Compound  Symmetry  Case  Method  Remark  Formation energy [eV/atom]  observed
HfTiZrSe4Te2  Cm  -  DFT (r2SCAN)  doubtful: it includes the strain energy of another functional's geometry  -1.3  -
Co8IrAg2Cu  Pm  -  DFT (PBEsol)  -  0.2  -
HfSnS2Se2  Pm  -  DFT-LDA  doubtful: it includes the strain energy of another functional's geometry  -1.0  -
TiPt2TeSSe4  -  two-dimensional (2D) nanosheet  rSCAN  doubtful: it includes the strain energy of another functional's geometry  -0.6  -
Be2Zn2Se3Te  Pmm2  -  DFT (PBE)  -  -0.6  -
VPtNi  Imm2  -  DFT (r2SCAN)  doubtful: it includes the strain energy of another functional's geometry  -0.4  -
GaH3  Fd-3m  -  AM05  -  0.2  -
ordered W0.5Mo0.5S2  Pmma  -  PBE+D3(BJ)  -  -1.0  -
Hf2CoNi3Si4  C222  -  DFT (r2SCAN)  -  -0.8  -
ordered Mg0.2Zn0.8O  Imm2  -  DFT (PBEsol)  -  -1.7  -
ordered InSb0.25As0.75  P-43m  -  PBE+D3(BJ)  -  -0.1  -
ordered Mg0.5Cd0.5Se  I-42d  -  PBE+D3(BJ)  doubtful: it includes the strain energy of another functional's geometry  -0.9  -
KRbHg7  P3m1  -  DFT (PBEsol)  -  -0.2  -
Ti3VCo8Sn4  Pm-3m  -  DFT (PBEsol)  doubtful  -0.4  -
β-Ga2O3  C2/m  -  DFT (r2SCAN)  -  -2.1  formation enthalpy = -1089 kJ/mol, or -2.257 eV/atom (298.15 K)
Mo3ReS8  Pmm2  -  optB88-vdW  doubtful: it includes the strain energy of another functional's geometry  -0.9  -